DFT-LDA gives a neutral La vacancy in LaFeSi [P4/nmm] (24-atom cell) a density of states within about 0.4 eV of the Fermi level of 0.905 states/eV per atom.
r2SCAN meta-GGA predicts that Li7Ag2N3 [R-3m] (remark: doubtful: it includes the strain energy of another functional's geometry) has a formation energy of -0.27 eV/atom.
PBE+D3 gives a neutral native aluminum interstitial in monoclinic AlGaIn2N4 [P21, monoclinic] (32-atom cell, chemical potentials of the pure elements) (remark: doubtful: it includes the strain energy of another functional's geometry) a formation energy of 4.70 eV.
DFT (PBEsol) gives a neutral O vacancy (next to 1 Si) in sillimanite (Al2SiO5) [Pnma] (32-atom cell) a largest shift of a host atom of 0.253 Å.
MACE-MPA-0 (machine-learned potential) gives the orthorhombic Si2CGe(100) surface [Pmn21, orthorhombic] (d_slab = 6.7 Å) a surface energy of 0.83 J/m2.
DFT (PBE) gives monoclinic BiBa2SbS6 [C2/m, monoclinic] a lattice constant a of 12.49 Å, a lattice constant b of 7.199 Å, a lattice constant c of 7.445 Å, a density of 4.786 g/cm³, a mean distance to the nearest neighbour of 2.688 Å and a β of the conventional cell of 124.2 °.
DFT (PBE) predicts that ScIn2GaO6 [R3] has a bulk modulus of 164 GPa.
B3LYP gives rhombohedral Al4BAs5 [R3m, rhombohedral] a calculated widest gap near the Fermi level of 1.643 eV and a calculated gap between filled and empty levels of 1.643 eV.
DFT-LDA predicts that the rhombohedral Sn2CGe(11-20) surface [R3m, rhombohedral] (d_slab = 7.8 Å) has an electron affinity of 4.25 eV.
PBE+D3(BJ) gives the (010) surface of Al4P3As [Cm] (7.8 Å film) an electron affinity of 4.19 eV.
HSE06@PBE predicts that the trigonal Ge5Si(11-20) surface [P3m1, trigonal] (slab thickness 6.1 Å, H-passivated) has an electron affinity of 3.15 eV.
DFT (PBE) predicts that orthorhombic NbTaAsP [Imm2, orthorhombic] has a volume of 16.8 Å³/atom.
DFT (PBE) predicts that sodium at the barium position in tetragonal Ti2BaAs2O [P4/mmm, tetragonal] (1 in every 4 substituted) has a density of states within about 0.4 eV of the Fermi level of 0.590 states/eV per atom.
PW91 predicts that Co2ZnSn [P4/mmm] has a net magnetic moment of 0.11 μB/atom.
DFT-LDA predicts that monoclinic ordered W0.5Mo0.5S2 [Cm, monoclinic] has a hole mass (harmonic mean over directions) of 0.648 m_e.
PET-OMat-S (machine-learned potential) gives a neutral native aluminum interstitial in monoclinic AlGa4YN6 [Cm, monoclinic] (36-atom cell, chemical potentials of the pure elements) a formation energy of 5.52 eV.